Cd2Hg2ZnSe4S (space group Cm, monoclinic); HSE06; average bond length from S to its 4 closest atoms: 2.501 Å; average bond length from Se to its 4 closest atoms: 2.635 Å
AuRhGeSeS3 (space group C2/m); HSE06; average bond length from S to its 4 closest atoms: 2.401 Å; average bond length from Se to its 4 closest atoms: 2.541 Å
MgMnIn4Se3S5 (space group Cm, monoclinic); PBEsol; average bond length from S to its 4 closest atoms: 2.575 Å; average bond length from Se to its 4 closest atoms: 2.670 Å
Cd3Hg2SeS4 (space group Imm2, orthorhombic); HSE06; average bond length from S to its 4 closest atoms: 2.563 Å
Mg2Cd3SeSTe3 (space group C2221); HSE06; average bond length from S to its 4 closest atoms: 2.588 Å
Ag3TeSe2SF (space group Cm); r2SCAN; average bond length from S to its 4 closest atoms: 2.473 Å; average bond length from Se to its 4 closest atoms: 2.610 Å
Cd2Hg2ZnSe2S3 (space group Cm); HSE06; average bond length from S to its 4 closest atoms: 2.518 Å; average bond length from Se to its 4 closest atoms: 2.632 Å
Mg6Hg4SeSTe8 (space group Pm, monoclinic); HSE06; average bond length from S to its 4 closest atoms: 2.606 Å; average bond length from Se to its 4 closest atoms: 2.709 Å
B8C4SeS3 (space group C2, monoclinic); HSE06; average bond length from S to its 4 closest atoms: 1.964 Å; average bond length from Se to its 4 closest atoms: 2.021 Å
Cu4Mg2SiGeSe7S (space group Pm); HSE06; average bond length from S to its 4 closest atoms: 2.327 Å; average bond length from Se to its 4 closest atoms: 2.450 Å
Pt5Se3S (space group P1, triclinic); r2SCAN; average bond length from S to its 4 closest atoms: 2.420 Å
CuHg2GaTe3S (space group Cm, monoclinic); r2SCAN; average bond length from S to its 4 closest atoms: 2.471 Å; average bond length from Te to its 4 closest atoms: 2.728 Å